{"compound": "beta-silicon triboride", "system": "cobalt-on-silicon substitution", "method": "r2SCAN, against HSE06's band edges", "donor transition level below the conduction band minimum [eV]": 1.81, "acceptor ionization energy ΔE_A from the valence band edge [eV]": 1.12, "distance of the deepest charge transition level from the closer band edge [eV]": 1.06}
{"compound": "Ca₃Mg₂Cu₂P₄", "space_group": "P3̄m1", "system": "hydrogen in an interstitial position", "method": "r2SCAN, against HSE06's band edges", "donor transition level below the conduction band minimum [eV]": 0.95, "distance of the deepest charge transition level from the closer band edge [eV]": 0.02, "acceptor ionization energy ΔE_A from the valence band edge [eV]": 0.02, "H⁺ interstitial formation energy at the valence band edge [eV]": 1.48}
{"compound": "orthoenstatite-type magnesium metagermanate", "system": "antimony-on-germanium substitution", "method": "r2SCAN, against HSE06's band edges", "donor transition level below the conduction band minimum [eV]": 1.87, "acceptor ionization energy ΔE_A from the valence band edge [eV]": 3.58, "distance of the deepest charge transition level from the closer band edge [eV]": 1.87}
{"compound": "Sc₁₁Nb₃O₂₄", "space_group": "P1", "system": "calcium-on-scandium substitution", "method": "r2SCAN, against HSE06's band edges", "donor transition level below the conduction band minimum [eV]": 4.06, "acceptor ionization energy ΔE_A from the valence band edge [eV]": 0.91, "distance of the deepest charge transition level from the closer band edge [eV]": 0.91}
{"compound": "tetragonal lanthanum vanadate", "system": "ruthenium-on-vanadium substitution", "method": "r2SCAN, against HSE06's band edges", "donor transition level below the conduction band minimum [eV]": 1.75, "acceptor ionization energy ΔE_A from the valence band edge [eV]": 3.66, "distance of the deepest charge transition level from the closer band edge [eV]": 1.75, "photon energy ħω_max at the maximum of the defect emission band [eV]": 1.56, "classical barrier for nonradiative carrier capture [eV]": 0.47}
{"compound": "MgZnTe2", "space_group": "P-4m2", "system": "Bi on Te's site", "method": "r2SCAN+rVV10, against HSE06's band edges", "donor transition level below the conduction band minimum [eV]": 2.25, "acceptor ionization energy ΔE_A from the valence band edge [eV]": 1.10, "distance of the deepest charge transition level from the closer band edge [eV]": 1.10}
{"compound": "thortveitite-type indium disilicate", "system": "lithium in an interstitial position", "method": "r2SCAN, against HSE06's band edges", "donor transition level below the conduction band minimum [eV]": 0.22, "distance of the deepest charge transition level from the closer band edge [eV]": 0.22}
{"compound": "AgCu₃In₄Te₈", "space_group": "P1", "system": "sodium in an interstitial position", "method": "a hydrogen-like model (on r2SCAN+rVV10's band mass)", "remark": "a hydrogen-like estimate", "donor transition level below the conduction band minimum [eV]": 0.01, "distance of the deepest charge transition level from the closer band edge [eV]": 0.01}
{"compound": "Ba4In2Te2Se5", "space_group": "P4/mbm", "system": "Ni on In's site", "method": "r2SCAN+rVV10, against HSE06's band edges", "donor transition level below the conduction band minimum [eV]": 2.46, "acceptor ionization energy ΔE_A from the valence band edge [eV]": 0.87, "distance of the deepest charge transition level from the closer band edge [eV]": 0.87}
{"compound": "CdInPSe", "space_group": "R3m", "system": "Pt on In's site", "method": "r2SCAN+rVV10, against HSE06's band edges", "donor transition level below the conduction band minimum [eV]": 0.71, "acceptor ionization energy ΔE_A from the valence band edge [eV]": 0.97, "distance of the deepest charge transition level from the closer band edge [eV]": 0.66}
{"compound": "Ca₂MgO₃", "space_group": "P3̄m1", "system": "silver-on-magnesium substitution", "method": "r2SCAN, against HSE06's band edges", "donor transition level below the conduction band minimum [eV]": 4.15, "acceptor ionization energy ΔE_A from the valence band edge [eV]": 2.26, "distance of the deepest charge transition level from the closer band edge [eV]": 2.26}
{"compound": "Y₂Mo₄O₁₅", "space_group": "P2₁/c", "system": "vanadium-on-yttrium substitution", "method": "r2SCAN, against HSE06's band edges", "donor transition level below the conduction band minimum [eV]": 2.40, "acceptor ionization energy ΔE_A from the valence band edge [eV]": 4.03, "distance of the deepest charge transition level from the closer band edge [eV]": 2.40}
{"compound": "In4As3P", "space_group": "P-43m", "system": "interstitial Mg", "method": "a hydrogen-like model (on r2SCAN+rVV10's band mass)", "remark": "a hydrogen-like estimate", "donor transition level below the conduction band minimum [eV]": 0.00, "distance of the deepest charge transition level from the closer band edge [eV]": 0.02}
{"compound": "zirconium dioxide", "space_group": "Pca2₁", "system": "silver-on-zirconium substitution", "method": "r2SCAN, against HSE06's band edges", "donor transition level below the conduction band minimum [eV]": 4.71, "acceptor ionization energy ΔE_A from the valence band edge [eV]": 1.30}
{"compound": "ZnSnAsP", "space_group": "I2₁2₁2₁", "system": "magnesium in an interstitial position", "method": "r2SCAN, against HSE06's band edges", "donor transition level below the conduction band minimum [eV]": 0.08, "distance of the deepest charge transition level from the closer band edge [eV]": 0.08}
{"compound": "germanium", "system": "copper in an interstitial position", "method": "a hydrogen-like model (on r2SCAN's band mass)", "remark": "a hydrogen-like estimate", "donor transition level below the conduction band minimum [eV]": 0.01, "distance of the deepest charge transition level from the closer band edge [eV]": 0.01}
{"compound": "ordered Mg₀.₅Cd₀.₅SiAs₂", "space_group": "I4̄", "system": "silver-on-magnesium substitution", "method": "r2SCAN, against HSE06's band edges", "donor transition level below the conduction band minimum [eV]": 1.71, "acceptor ionization energy ΔE_A from the valence band edge [eV]": 0.57, "distance of the deepest charge transition level from the closer band edge [eV]": 0.57, "photon energy ħω_max at the maximum of the defect emission band [eV]": 1.21, "classical barrier for nonradiative carrier capture [eV]": 3.51}
{"compound": "boron carbide", "space_group": "Cm", "system": "cobalt in an interstitial position", "method": "r2SCAN, against HSE06's band edges", "donor transition level below the conduction band minimum [eV]": 2.21, "acceptor ionization energy ΔE_A from the valence band edge [eV]": 2.47, "distance of the deepest charge transition level from the closer band edge [eV]": 1.59}
{"compound": "ordered Sn₀.₇₅Ge₀.₂₅O₂", "space_group": "Immm", "system": "niobium-on-tin substitution", "method": "r2SCAN, against HSE06's band edges", "donor transition level below the conduction band minimum [eV]": 0.58, "distance of the deepest charge transition level from the closer band edge [eV]": 0.58}
{"compound": "Ga₇Te₁₀", "space_group": "R32", "system": "calcium-on-gallium substitution", "method": "r2SCAN+rVV10, against HSE06's band edges", "donor transition level below the conduction band minimum [eV]": 1.31, "acceptor ionization energy ΔE_A from the valence band edge [eV]": 0.64, "distance of the deepest charge transition level from the closer band edge [eV]": 0.64}
{"compound": "TeSO₄", "space_group": "Cc", "system": "antimony-on-tellurium substitution", "method": "r2SCAN, against HSE06's band edges", "donor transition level below the conduction band minimum [eV]": 3.31, "acceptor ionization energy ΔE_A from the valence band edge [eV]": 1.07, "distance of the deepest charge transition level from the closer band edge [eV]": 1.07, "photon energy ħω_max at the maximum of the defect emission band [eV]": 2.11, "classical barrier for nonradiative carrier capture [eV]": 1.10}
{"compound": "ordered CdGe₀.₅Si₀.₅P₂", "space_group": "I4̄", "system": "iron in an interstitial position", "method": "r2SCAN, against HSE06's band edges", "donor transition level below the conduction band minimum [eV]": 0.81, "acceptor ionization energy ΔE_A from the valence band edge [eV]": 1.90, "distance of the deepest charge transition level from the closer band edge [eV]": 0.81}
{"compound": "MgHgZn2Se4", "space_group": "I-42m", "system": "interstitial N", "method": "r2SCAN+rVV10, against HSE06's band edges", "donor transition level below the conduction band minimum [eV]": 1.39, "acceptor ionization energy ΔE_A from the valence band edge [eV]": 1.69, "distance of the deepest charge transition level from the closer band edge [eV]": 0.59}
{"compound": "ZrMoO₅", "space_group": "C2/c", "system": "chlorine in an interstitial position", "method": "r2SCAN, against HSE06's band edges", "donor transition level below the conduction band minimum [eV]": 1.77, "acceptor ionization energy ΔE_A from the valence band edge [eV]": 1.81, "distance of the deepest charge transition level from the closer band edge [eV]": 1.77}
{"compound": "Cd4TeSe3", "space_group": "Pmm2", "system": "Sn on Se's site", "method": "r2SCAN+rVV10, against HSE06's band edges", "donor transition level below the conduction band minimum [eV]": 0.55, "acceptor ionization energy ΔE_A from the valence band edge [eV]": 1.03, "distance of the deepest charge transition level from the closer band edge [eV]": 0.55, "photon energy ħω_max at the maximum of the defect emission band [eV]": 0.39, "classical barrier for nonradiative carrier capture [eV]": 0.11}
{"compound": "2H-silicon carbide", "space_group": "P6₃mc", "system": "gold-on-silicon substitution", "method": "r2SCAN, against HSE06's band edges", "donor transition level below the conduction band minimum [eV]": 2.44, "acceptor ionization energy ΔE_A from the valence band edge [eV]": 1.70, "distance of the deepest charge transition level from the closer band edge [eV]": 1.46}
{"compound": "Cu₂CdGeTe₂Se₂", "space_group": "C2", "system": "chlorine in an interstitial position", "method": "r2SCAN+rVV10, against HSE06's band edges", "donor transition level below the conduction band minimum [eV]": 0.48, "acceptor ionization energy ΔE_A from the valence band edge [eV]": 0.72, "distance of the deepest charge transition level from the closer band edge [eV]": 0.30}
{"compound": "In₄Sn₃O₁₂", "space_group": "P1̄", "system": "cobalt-on-tin substitution", "method": "r2SCAN, against HSE06's band edges", "donor transition level below the conduction band minimum [eV]": 1.48, "acceptor ionization energy ΔE_A from the valence band edge [eV]": 2.12, "distance of the deepest charge transition level from the closer band edge [eV]": 1.28}
{"compound": "4H-tin disulfide", "system": "iron-on-tin substitution", "method": "r2SCAN+rVV10, against HSE06's band edges", "donor transition level below the conduction band minimum [eV]": 1.59, "acceptor ionization energy ΔE_A from the valence band edge [eV]": 1.38, "distance of the deepest charge transition level from the closer band edge [eV]": 0.77, "photon energy ħω_max at the maximum of the defect emission band [eV]": 1.14, "classical barrier for nonradiative carrier capture [eV]": 1.31}
{"compound": "CaGa2O4", "space_group": "P21/c", "system": "V on Ga's site", "method": "r2SCAN, against HSE06's band edges", "donor transition level below the conduction band minimum [eV]": 1.30, "distance of the deepest charge transition level from the closer band edge [eV]": 2.32}
{"compound": "GaNb3O9", "space_group": "Pmc21", "system": "interstitial F", "method": "r2SCAN, against HSE06's band edges", "donor transition level below the conduction band minimum [eV]": 2.04, "distance of the deepest charge transition level from the closer band edge [eV]": 2.00, "acceptor ionization energy ΔE_A from the valence band edge [eV]": 2.00}
{"compound": "trigonal tellurium", "space_group": "P3₁21", "system": "carbon in an interstitial position", "method": "r2SCAN+rVV10, against HSE06's band edges", "donor transition level below the conduction band minimum [eV]": 0.49, "acceptor ionization energy ΔE_A from the valence band edge [eV]": 0.28, "distance of the deepest charge transition level from the closer band edge [eV]": 0.28}